formula	space group	case	functional	remark	result
ScZnTlC2	P-4m2	-	DFT (PBEsol)	doubtful	DOS near EF (about ±0.2 eV) 0.240 states/eV per atom
Sc6InB2Sb	P4/mmm	-	r2SCAN meta-GGA	-	DOS near EF (about ±0.2 eV) 0.230 states/eV per atom
AuCu2Sn	Pmmn	+2.25% shear deformation between [001] and [010]	DFT (PBEsol)	-	DOS near EF (about ±0.2 eV) 0.258 states/eV per atom; energy difference ΔE with respect to the unstrained lattice 0.468 meV atom⁻¹; shearing stress (τ) 0.483 GPa
Ag2SeP	R-3m	-	PBE+D3	-	DOS near EF (about ±0.2 eV) 0.520 states/eV per atom; mean Fermi speed 7.037 10⁵ m/s
BaNbAg2Sb4	P4mm	lattice parameters set to BaZrAg2Sb4 values	DFT (PBEsol)	-	DOS near EF (about ±0.2 eV) 0.405 states/eV per atom
In2NAs	P3m1	-0.5% biaxial strain in the (0001) plane	r2SCAN meta-GGA	-	DOS near EF (about ±0.2 eV) 0.172 states/eV per atom
Mo3Al	Immm	+1.5% shear deformation between [010] and [001]	r2SCAN meta-GGA	-	DOS near EF (about ±0.2 eV) 0.712 states/eV per atom; mean Fermi speed 3.959 10⁵ m/s; energy difference ΔE with respect to the unstrained lattice 0.833 meV atom⁻¹; shearing stress (τ) 1.145 GPa
Bi-IV	Cmce	-	optB88-vdW	-	DOS near EF (about ±0.2 eV) 0.545 states/eV per atom
AgBiAsI	Pm	P = 1.5 GPa	rSCAN	-	DOS near EF (about ±0.2 eV) 0.251 states/eV per atom
NbSiC2	R3m	-	TPSS	-	DOS near EF (about ±0.2 eV) 0.449 states/eV per atom; mean Fermi speed 3.417 10⁵ m/s
VZn2Ge	P4/mmm	-	DFT-LDA	-	DOS near EF (about ±0.2 eV) 0.893 states/eV per atom; mean Fermi speed 3.014 10⁵ m/s; maximum local spin moment 0.000 μB
Ti2VCN2	Imm2	-	DFT (PBE)	-	DOS near EF (about ±0.2 eV) 0.455 states/eV per atom
Ir2Pd	I4/mmm	+0.8% (001) biaxial strain	PBE+SOC	-	DOS near EF (about ±0.2 eV) 1.220 states/eV per atom; mean Fermi speed 3.855 10⁵ m/s
shandite-type Rh3Pb2Se2	-	P = 8 GPa	DFT (PBE)	-	DOS near EF (about ±0.2 eV) 0.466 states/eV per atom
PbFeZr2O6	P4/mmm	lattice parameters set to PbCaZr2O6 values	DFT (PBEsol)	-	DOS near EF (about ±0.2 eV) 0.390 states/eV per atom; DOS spin polarization near EF -100 %; maximum local spin moment 3.637 μB
InBSeF4	F-43m	-	DFT-LDA	doubtful	DOS near EF (about ±0.2 eV) 0.073 states/eV per atom
TaHfWC3	Imm2	lattice parameters set to TaNbWC3 values	DFT-LDA	-	DOS near EF (about ±0.2 eV) 0.329 states/eV per atom
MoRhCo2	P3m1	-	MS2	-	DOS near EF (about ±0.2 eV) 0.866 states/eV per atom; mean Fermi speed 3.308 10⁵ m/s; DOS spin polarization near EF -36.97 %; maximum local spin moment 1.885 μB
InAuNiSn	P3m1	-	r2SCAN meta-GGA	-	DOS near EF (about ±0.2 eV) 0.483 states/eV per atom; mean Fermi speed 7.925 10⁵ m/s
TaNbAsP	Imm2	-	MS2	-	DOS near EF (about ±0.2 eV) 0.164 states/eV per atom; mean Fermi speed 3.319 10⁵ m/s
AuGaAl	F-43m	+4.5% (001) biaxial strain	DFT (PBE)	-	DOS near EF (about ±0.2 eV) 0.322 states/eV per atom; mean Fermi speed 10.17 10⁵ m/s
HfSi4C3Ge2	R3m	-	rev-vdW-DF2	-	DOS near EF (about ±0.2 eV) 0.270 states/eV per atom
Pt3SSe3Te2	P3m1	+1% (0001) biaxial strain	DFT (PBE)	doubtful	DOS near EF (about ±0.2 eV) 0.292 states/eV per atom
1T-IrTe2	-	+1% (0001) biaxial strain	r2SCAN+rVV10	-	DOS near EF (about ±0.2 eV) 0.547 states/eV per atom; mean Fermi speed 6.178 10⁵ m/s
V2SSe2	P-3m1	at 2 GPa	PBE+D3(BJ)	doubtful	DOS near EF (about ±0.2 eV) 0.674 states/eV per atom; DOS spin polarization near EF 21.06 %
Fe5Co2PtNi2	P4/mmm	P = 6 GPa	LDA (VWN)	-	DOS near EF (about ±0.2 eV) 1.168 states/eV per atom; DOS spin polarization near EF -71.91 %; maximum local spin moment 2.768 μB
TaGe	F-43m	P = 4 GPa	DFT (PBE)	-	DOS near EF (about ±0.2 eV) 0.810 states/eV per atom; mean Fermi speed 3.845 10⁵ m/s
L12 Ag3In	-	-	revTPSS	-	DOS near EF (about ±0.2 eV) 0.286 states/eV per atom; mean Fermi speed 12.55 10⁵ m/s
CoNiGeSi	P4mm	+1.5% (100) biaxial strain	RPBE	-	DOS near EF (about ±0.2 eV) 0.504 states/eV per atom; mean Fermi speed 3.329 10⁵ m/s
δ2-MoN	-	-1.5% uniaxial deformation along [0001]	DFT (PBE)	-	DOS near EF (about ±0.2 eV) 0.473 states/eV per atom; mean Fermi speed 6.904 10⁵ m/s; energy difference ΔE with respect to the unstrained lattice 4.754 meV atom⁻¹; stress along the uniaxial loading direction (positive for tension) -9.953 GPa
CaF2-type CoSi2	-	-4.5% (001) biaxial strain	r2SCAN meta-GGA	-	DOS near EF (about ±0.2 eV) 0.326 states/eV per atom; mean Fermi speed 7.408 10⁵ m/s; energy difference ΔE with respect to the unstrained lattice 39.51 meV atom⁻¹; mean biaxial stress (tension positive) -11.10 GPa
WGeO4	P4/mmm	-	r2SCAN meta-GGA	-	DOS near EF (about ±0.2 eV) 0.542 states/eV per atom